Simulation summary

In4PSb3 (#156), on the lattice of In4AsSb3 by HSE06 -> N(E) within ~0.2 eV of EF 0.027 states/eV per atom
MoAlSi (#153), on the lattice of TaAlSi by HSE06 -> N(E) within ~0.2 eV of EF 0.460 states/eV per atom
SnSi3 (#63), -3% biaxial strain in the (001) plane by r²SCAN -> N(E) within ~0.2 eV of EF 0.067 states/eV per atom, strain energy 21.74 meV/atom, mean in-plane stress σ∥ (positive = tensile) -5.129 GPa
Ru5Ge (#10), +2% uniaxial strain along [010] by r²SCAN -> N(E) within ~0.2 eV of EF 1.028 states/eV per atom, strain energy 4.002 meV/atom, applied uniaxial stress (σ > 0 for tension) 4.832 GPa
NbTiSi4 (#38) by PBEsol -> N(E) within ~0.2 eV of EF 0.425 states/eV per atom, G_Hill 101.9 GPa, Hill-averaged Young's modulus 250.6 GPa, free-carrier plasma energy averaged over all directions 3.912 eV, orientation-averaged ρλ product 15.11 10⁻¹⁶ Ω m², Poisson's ratio (Hill) 0.230
LaYSnSe (R3m) by WC -> N(E) within ~0.2 eV of EF 0.384 states/eV per atom, Fermi-surface average of vF 3.755 10⁵ m/s
ScTi2Zn6 (#191) by LAK -> N(E) within ~0.2 eV of EF 0.672 states/eV per atom
WPt2Cu (#123) by HSE06 -> N(E) within ~0.2 eV of EF 0.290 states/eV per atom, Fermi-surface average of vF 7.710 10⁵ m/s, G_Hill 116.5 GPa, Hill-averaged Young's modulus 300.2 GPa, c11 445.8 GPa, c12 108.6 GPa